First-principles data

formula, symmetry, system, theory, surface energy σ [J/m^2]
tetragonal LaRu2Si2 (100), I4/mmm, 4.2 Å film, PET-MAD-S 1.6 (machine-learned potential), 2.0
monoclinic K4NaCl5 (100), C2/m, 12.8 Å film, PBE, 0.3